Relaxed structures from a DFT study of HCl adsorbed on Ni-terminated δ-Ni2Si(100) (axes b < a < c) precovered with 11.5 H per nm²

They can include metastable forms and reference structures, such as a clean host or a free molecule. Learned potentials proposed many of the starting structures, and made any amorphous part.

A slab (ClH13Ni48Si24), relaxed in rev-vdW-DF2 with the first 32 atoms held:
86
Lattice="10.2355 0 0 -0.551 10.2207 0 0 0 22.5" pbc="T T F"
Ni 0.311 1.679 6
Ni 7.85 4.234 6
Ni 5.154 6.789 6
Ni 2.457 9.344 6
Ni 4.737 0.949 6.646
Ni 2.041 3.504 6.646
Ni 9.58 6.059 6.646
Ni 6.883 8.614 6.646
Si 9.008 0.055 6.872
Si 6.311 2.61 6.872
Si 3.615 5.165 6.872
Si 0.918 7.72 6.872
Si 2.542 1.332 7.232
Si -0.155 3.887 7.232
Si 7.384 6.443 7.232
Si 4.687 8.998 7.232
Ni 8.507 2.226 7.459
Ni 5.81 4.782 7.459
Ni 3.114 7.337 7.459
Ni 0.417 9.892 7.459
Ni 6.777 0.401 8.104
Ni 4.081 2.956 8.104
Ni 1.384 5.511 8.104
Ni 8.923 8.067 8.104
Ni 0.762 2.154 8.508
Ni 8.3 4.709 8.508
Ni 5.604 7.264 8.508
Ni 2.907 9.819 8.508
Ni 9.268 0.329 9.154
Ni 6.571 2.884 9.154
Ni 3.874 5.439 9.154
Ni 1.178 7.994 9.154
Si 4.991 1.224 9.328
Si 2.293 3.769 9.322
Si 9.829 6.324 9.324
Si 7.142 8.882 9.338
Si 6.065 5.054 9.732
Si 3.361 7.603 9.738
Si 0.684 10.163 9.724
Si 8.757 2.499 9.756
Ni 4.934 9.251 9.925
Ni 2.798 1.588 9.983
Ni 0.087 4.147 9.979
Ni 7.617 6.712 9.995
Ni 9.415 8.545 10.55
Ni 7.214 0.895 10.583
Ni 4.56 3.455 10.562
Ni 1.848 6.006 10.559
Ni 0.343 1.667 11.019
Ni 7.808 4.236 11.054
Ni 5.079 6.728 11.055
Ni 2.413 9.295 11.057
Ni 2.014 3.469 11.541
Ni 4.706 0.887 11.57
Ni 9.548 6.037 11.551
Ni 6.782 8.546 11.603
Si 9.008 0.045 11.853
Si 6.251 2.53 12.079
Si 3.562 5.108 12.075
Si 0.843 7.658 12.092
Si 4.59 8.951 12.213
Si 7.379 6.374 12.338
Si 2.535 1.323 12.354
Ni 8.498 2.204 12.408
Si -0.137 3.904 12.352
Ni 0.373 9.848 12.534
Ni 5.773 4.722 12.582
Ni 3.045 7.292 12.604
Ni 4.067 2.942 12.923
Ni 1.396 5.497 12.935
Ni 8.81 8.107 12.922
Ni 6.806 0.317 13.002
H 7.225 9.025 13.168
H 9.261 3.01 13.532
H 1.703 0.494 13.595
H 8.061 1.235 13.597
H 6.522 5.638 13.622
H 3.935 8.193 13.584
H 5.018 3.934 13.828
H 8.284 6.947 13.837
H -0.39 9.067 13.781
H 3.235 2.021 13.879
H 0.474 4.615 13.867
H 2.308 6.505 13.86
Cl 5.935 0.389 15.242
H 6.286 9.916 15.871

A slab (ClH13Ni48Si24), relaxed in rev-vdW-DF2 with the first 32 atoms held:
86
Lattice="10.2355 0 0 -0.551 10.2207 0 0 0 22.5" pbc="T T F"
Ni 0.311 1.679 6
Ni 7.85 4.234 6
Ni 5.154 6.789 6
Ni 2.457 9.344 6
Ni 4.737 0.949 6.646
Ni 2.041 3.504 6.646
Ni 9.58 6.059 6.646
Ni 6.883 8.614 6.646
Si 9.008 0.055 6.872
Si 6.311 2.61 6.872
Si 3.615 5.165 6.872
Si 0.918 7.72 6.872
Si 2.542 1.332 7.232
Si -0.155 3.887 7.232
Si 7.384 6.443 7.232
Si 4.687 8.998 7.232
Ni 8.507 2.226 7.459
Ni 5.81 4.782 7.459
Ni 3.114 7.337 7.459
Ni 0.417 9.892 7.459
Ni 6.777 0.401 8.104
Ni 4.081 2.956 8.104
Ni 1.384 5.511 8.104
Ni 8.923 8.067 8.104
Ni 0.762 2.154 8.508
Ni 8.3 4.709 8.508
Ni 5.604 7.264 8.508
Ni 2.907 9.819 8.508
Ni 9.268 0.329 9.154
Ni 6.571 2.884 9.154
Ni 3.874 5.439 9.154
Ni 1.178 7.994 9.154
Si 4.989 1.213 9.321
Si 2.291 3.769 9.319
Si 9.83 6.324 9.32
Si 7.134 8.879 9.32
Si 8.761 2.494 9.748
Si 6.064 5.05 9.749
Si 3.368 7.605 9.746
Si 0.671 10.16 9.747
Ni 2.783 1.586 9.972
Ni 0.085 4.141 9.974
Ni 7.624 6.695 9.975
Ni 4.927 9.251 9.976
Ni 7.242 0.89 10.535
Ni 4.544 3.445 10.542
Ni 1.847 6.003 10.538
Ni 9.388 8.557 10.539
Ni 0.278 1.641 11.052
Ni 7.817 4.197 11.051
Ni 5.117 6.756 11.053
Ni 2.421 9.305 11.052
Ni 4.685 0.892 11.54
Ni 1.99 3.45 11.536
Ni 9.529 6.005 11.538
Ni 6.834 8.56 11.538
Si 6.248 2.54 12.041
Si 3.549 5.098 12.044
Si 8.395 10.207 12.049
Si 0.853 7.652 12.05
Si 2.528 1.318 12.346
Si -0.168 3.874 12.355
Si 7.372 6.429 12.356
Si 4.673 8.981 12.356
Ni 8.464 2.18 12.526
Ni 5.766 4.736 12.52
Ni 3.069 7.289 12.53
Ni 0.375 9.846 12.534
Ni 6.77 0.39 12.893
Ni 4.069 2.941 12.901
Ni 1.373 5.5 12.896
Ni 8.914 8.056 12.897
H 1.728 0.466 13.594
H 9.253 3.017 13.593
H 6.562 5.568 13.59
H 3.856 8.13 13.596
H 7.736 1.395 13.775
H 4.998 3.966 13.776
H 0.507 4.579 13.843
H 2.329 6.503 13.782
H 8.042 7.14 13.844
H -0.37 9.063 13.785
H 5.353 9.67 13.828
H 3.195 2.06 13.858
H 4.83 2.224 15.197
Cl 5.337 1.706 16.287

A slab (ClH13Ni48Si24), relaxed in rev-vdW-DF2 with the first 32 atoms held:
86
Lattice="10.2355 0 0 -0.551 10.2207 0 0 0 22.5" pbc="T T F"
Ni 0.311 1.679 6
Ni 7.85 4.234 6
Ni 5.154 6.789 6
Ni 2.457 9.344 6
Ni 4.737 0.949 6.646
Ni 2.041 3.504 6.646
Ni 9.58 6.059 6.646
Ni 6.883 8.614 6.646
Si 9.008 0.055 6.872
Si 6.311 2.61 6.872
Si 3.615 5.165 6.872
Si 0.918 7.72 6.872
Si 2.542 1.332 7.232
Si -0.155 3.887 7.232
Si 7.384 6.443 7.232
Si 4.687 8.998 7.232
Ni 8.507 2.226 7.459
Ni 5.81 4.782 7.459
Ni 3.114 7.337 7.459
Ni 0.417 9.892 7.459
Ni 6.777 0.401 8.104
Ni 4.081 2.956 8.104
Ni 1.384 5.511 8.104
Ni 8.923 8.067 8.104
Ni 0.762 2.154 8.508
Ni 8.3 4.709 8.508
Ni 5.604 7.264 8.508
Ni 2.907 9.819 8.508
Ni 9.268 0.329 9.154
Ni 6.571 2.884 9.154
Ni 3.874 5.439 9.154
Ni 1.178 7.994 9.154
Si 4.982 1.214 9.312
Si 7.136 8.875 9.316
Si 2.301 3.781 9.38
Si 9.841 6.332 9.36
Si 8.758 2.49 9.719
Si 6.076 5.048 9.718
Si 0.669 10.18 9.722
Si 3.37 7.602 9.76
Ni 2.775 1.618 10.006
Ni 0.086 4.142 9.963
Ni 7.651 6.69 9.995
Ni 4.933 9.251 9.972
Ni 7.248 0.893 10.569
Ni 4.551 3.472 10.568
Ni 1.842 5.977 10.57
Ni 9.398 8.572 10.558
Ni 5.219 6.737 11.032
Ni 2.423 9.412 11.016
Ni 0.229 1.627 11.057
Ni 7.782 4.143 11.052
Ni 4.718 0.915 11.526
Ni 6.859 8.591 11.537
Ni 9.496 5.951 11.635
Ni 1.952 3.445 11.659
Si 0.909 7.708 11.92
Si 3.562 5.117 12.031
Si 6.262 2.546 12.071
Si 8.398 10.204 12.089
Si 9.96 3.779 12.241
Si 7.313 6.442 12.35
Ni 3.127 7.343 12.263
Si 4.696 9.007 12.343
Si 2.555 1.293 12.37
Ni 8.444 2.142 12.649
Ni 5.757 4.738 12.59
Ni 0.374 9.842 12.56
Ni 6.753 0.395 12.948
Ni 4.1 2.925 12.925
Ni 8.931 8.001 12.921
Ni 1.305 5.53 12.977
H 1.278 3.881 13.179
H -0.26 6.277 13.173
H 3.762 8.041 13.523
H 1.735 0.458 13.619
H 9.281 3.09 13.633
H 6.624 5.539 13.632
H 5.018 3.941 13.835
H 7.812 7.374 13.831
H -0.378 9.052 13.8
H 7.693 1.354 13.893
H 3.316 1.928 13.864
H 5.321 9.638 13.855
H 2.727 6.902 14.599
Cl 1.921 6.053 15.236

A slab (ClH13Ni48Si24), relaxed in rev-vdW-DF2 with the first 32 atoms held:
86
Lattice="10.2355 0 0 -0.551 10.2207 0 0 0 22.5" pbc="T T F"
Ni 0.311 1.679 6
Ni 7.85 4.234 6
Ni 5.154 6.789 6
Ni 2.457 9.344 6
Ni 4.737 0.949 6.646
Ni 2.041 3.504 6.646
Ni 9.58 6.059 6.646
Ni 6.883 8.614 6.646
Si 9.008 0.055 6.872
Si 6.311 2.61 6.872
Si 3.615 5.165 6.872
Si 0.918 7.72 6.872
Si 2.542 1.332 7.232
Si -0.155 3.887 7.232
Si 7.384 6.443 7.232
Si 4.687 8.998 7.232
Ni 8.507 2.226 7.459
Ni 5.81 4.782 7.459
Ni 3.114 7.337 7.459
Ni 0.417 9.892 7.459
Ni 6.777 0.401 8.104
Ni 4.081 2.956 8.104
Ni 1.384 5.511 8.104
Ni 8.923 8.067 8.104
Ni 0.762 2.154 8.508
Ni 8.3 4.709 8.508
Ni 5.604 7.264 8.508
Ni 2.907 9.819 8.508
Ni 9.268 0.329 9.154
Ni 6.571 2.884 9.154
Ni 3.874 5.439 9.154
Ni 1.178 7.994 9.154
Si 2.297 3.774 9.325
Si 9.821 6.318 9.302
Si 5.006 1.226 9.369
Si 7.138 8.89 9.371
Si 3.365 7.611 9.723
Si 0.68 10.151 9.712
Si 8.757 2.491 9.758
Si 6.053 5.05 9.755
Ni 2.808 1.589 9.936
Ni 0.096 4.133 9.986
Ni 7.614 6.721 9.996
Ni 4.927 9.268 9.981
Ni 7.222 0.869 10.58
Ni 4.557 3.424 10.623
Ni 1.86 6.005 10.56
Ni 9.381 8.58 10.565
Ni 0.378 1.621 10.999
Ni 7.867 4.307 11.001
Ni 5.08 6.78 11.033
Ni 2.405 9.303 11.039
Ni 9.587 6.053 11.521
Ni 2.023 3.472 11.559
Ni 6.823 8.562 11.644
Ni 4.696 0.903 11.677
Si 8.985 0.018 12.049
Si 6.319 2.569 12.04
Si 3.57 5.125 12.067
Si 0.893 7.686 12.056
Si 2.468 1.312 12.229
Ni 8.551 2.249 12.224
Si 4.613 8.954 12.265
Si -0.121 3.934 12.363
Ni 5.817 4.766 12.408
Si 7.441 6.434 12.366
Ni 3.075 7.298 12.62
Ni 0.388 9.856 12.606
Ni 1.393 5.534 12.941
Ni 8.97 8.062 12.939
Ni 6.861 0.421 13.013
Ni 4.039 2.949 13.058
H 4.219 1.296 13.192
H 6.2 8.974 13.165
H 9.246 2.984 13.46
H 6.527 5.615 13.54
H 1.817 0.557 13.59
H 5.481 3.666 13.553
H 3.932 8.224 13.618
H 0.496 4.623 13.876
H 2.332 6.516 13.869
H 8.17 7.04 13.856
H -0.339 9.069 13.857
H 3.21 3.317 14.458
H 3.867 2.881 14.713
Cl 6.817 0.934 15.101

A slab (ClH13Ni48Si24), relaxed in rev-vdW-DF2 with the first 32 atoms held:
86
Lattice="10.2355 0 0 -0.551 10.2207 0 0 0 22.5" pbc="T T F"
Ni 0.311 1.679 6
Ni 7.85 4.234 6
Ni 5.154 6.789 6
Ni 2.457 9.344 6
Ni 4.737 0.949 6.646
Ni 2.041 3.504 6.646
Ni 9.58 6.059 6.646
Ni 6.883 8.614 6.646
Si 9.008 0.055 6.872
Si 6.311 2.61 6.872
Si 3.615 5.165 6.872
Si 0.918 7.72 6.872
Si 2.542 1.332 7.232
Si -0.155 3.887 7.232
Si 7.384 6.443 7.232
Si 4.687 8.998 7.232
Ni 8.507 2.226 7.459
Ni 5.81 4.782 7.459
Ni 3.114 7.337 7.459
Ni 0.417 9.892 7.459
Ni 6.777 0.401 8.104
Ni 4.081 2.956 8.104
Ni 1.384 5.511 8.104
Ni 8.923 8.067 8.104
Ni 0.762 2.154 8.508
Ni 8.3 4.709 8.508
Ni 5.604 7.264 8.508
Ni 2.907 9.819 8.508
Ni 9.268 0.329 9.154
Ni 6.571 2.884 9.154
Ni 3.874 5.439 9.154
Ni 1.178 7.994 9.154
Si 4.988 1.213 9.319
Si 2.291 3.769 9.32
Si 9.831 6.323 9.32
Si 7.134 8.879 9.318
Si 6.064 5.051 9.745
Si 3.367 7.605 9.746
Si 0.672 10.159 9.746
Si 8.76 2.495 9.751
Ni 2.782 1.586 9.974
Ni 0.085 4.14 9.977
Ni 7.624 6.696 9.974
Ni 4.926 9.25 9.974
Ni 7.241 0.888 10.534
Ni 4.544 3.448 10.54
Ni 1.848 6.002 10.539
Ni 9.388 8.556 10.537
Ni 0.281 1.639 11.05
Ni 7.812 4.203 11.058
Ni 5.115 6.751 11.052
Ni 2.422 9.305 11.054
Ni 4.684 0.893 11.537
Ni 1.991 3.45 11.538
Ni 9.531 6.007 11.538
Ni 6.831 8.56 11.536
Si 6.247 2.542 12.033
Si 3.549 5.097 12.046
Si 8.393 10.205 12.046
Si 0.854 7.652 12.051
Si 2.529 1.32 12.355
Si -0.166 3.876 12.356
Si 7.374 6.432 12.351
Si 4.676 8.983 12.355
Ni 8.464 2.178 12.515
Ni 5.764 4.735 12.539
Ni 3.07 7.291 12.535
Ni 0.374 9.846 12.532
Ni 6.766 0.391 12.893
Ni 4.072 2.942 12.9
Ni 1.375 5.5 12.898
Ni 8.913 8.057 12.896
H 1.716 0.466 13.595
H 9.268 3.002 13.582
H 6.521 5.624 13.586
H 3.869 8.127 13.597
H 7.731 1.389 13.773
H 3.203 2.029 13.848
H 5.008 3.96 13.794
H 0.494 4.589 13.843
H 2.325 6.508 13.787
H 8.056 7.125 13.841
H -0.366 9.059 13.784
H 5.35 9.699 13.845
H 6.896 3.875 15.208
Cl 7.85 4.258 15.999

A slab (H12Ni48Si24), relaxed in rev-vdW-DF2 with the first 32 atoms held:
84
Lattice="10.2355 0 0 -0.551 10.2207 0 0 0 22.5" pbc="T T F"
Ni 0.311 1.679 6
Ni 7.85 4.234 6
Ni 5.154 6.789 6
Ni 2.457 9.344 6
Ni 4.737 0.949 6.646
Ni 2.041 3.504 6.646
Ni 9.58 6.059 6.646
Ni 6.883 8.614 6.646
Si 9.008 0.055 6.872
Si 6.311 2.61 6.872
Si 3.615 5.165 6.872
Si 0.918 7.72 6.872
Si 2.542 1.332 7.232
Si -0.155 3.887 7.232
Si 7.384 6.443 7.232
Si 4.687 8.998 7.232
Ni 8.507 2.226 7.459
Ni 5.81 4.782 7.459
Ni 3.114 7.337 7.459
Ni 0.417 9.892 7.459
Ni 6.777 0.401 8.104
Ni 4.081 2.956 8.104
Ni 1.384 5.511 8.104
Ni 8.923 8.067 8.104
Ni 0.762 2.154 8.508
Ni 8.3 4.709 8.508
Ni 5.604 7.264 8.508
Ni 2.907 9.819 8.508
Ni 9.268 0.329 9.154
Ni 6.571 2.884 9.154
Ni 3.874 5.439 9.154
Ni 1.178 7.994 9.154
Si 4.993 1.219 9.341
Si 2.295 3.768 9.324
Si 9.828 6.324 9.323
Si 7.14 8.884 9.361
Si 8.764 2.506 9.749
Si 6.065 5.053 9.739
Si 3.362 7.603 9.737
Si 0.682 10.164 9.729
Ni 2.799 1.585 9.992
Ni 0.09 4.147 9.979
Ni 7.616 6.709 10.003
Ni 4.932 9.246 9.951
Ni 7.227 0.915 10.525
Ni 9.406 8.549 10.549
Ni 4.562 3.448 10.559
Ni 1.848 6.005 10.556
Ni 0.324 1.666 11.027
Ni 7.809 4.218 11.063
Ni 5.073 6.728 11.053
Ni 2.415 9.292 11.053
Ni 2.009 3.464 11.543
Ni 9.549 6.026 11.546
Ni 4.705 0.888 11.588
Ni 6.781 8.52 11.628
Si 8.99 0.04 11.874
Si 6.254 2.518 12.099
Si 3.558 5.105 12.074
Si 0.844 7.656 12.086
Si 7.386 6.356 12.348
Si 4.592 8.969 12.261
Si 2.531 1.318 12.36
Si -0.146 3.89 12.36
Ni 8.49 2.193 12.476
Ni 0.366 9.845 12.528
Ni 5.769 4.716 12.57
Ni 3.045 7.29 12.598
Ni 6.834 0.319 12.903
Ni 4.062 2.943 12.92
Ni 1.391 5.495 12.927
Ni 8.833 8.089 12.92
H 7.137 9.039 13.203
H 1.705 0.475 13.594
H 9.293 2.991 13.569
H 6.514 5.619 13.621
H 3.925 8.181 13.599
H 7.887 1.314 13.698
H 4.996 3.959 13.817
H 8.292 6.901 13.809
H -0.373 9.055 13.778
H 3.156 2.074 13.864
H 0.469 4.617 13.862
H 2.308 6.499 13.851
